PBEsol on r2SCAN+rVV10 geometries gives an unsupported 5-cation-layer HfO2 (111) slab cleaved from the centrosymmetric orthorhombic Pbcn phase (indexed on a 4.9 × 5.7 × 5.2 Å cell, at -1.5% biaxial strain, bare) (remark: not checked against measurements; the film left that phase as it relaxed, and what it became depends on the search) an excess energy per surface area (mean of both faces, relative to the equally strained crystal) of 1.033 J/m², an energy relative to the bulk monoclinic (P21/c) phase without strain of 451.2 meV per cation and a magnitude of the difference between its faces' vacuum levels of 0.00 eV.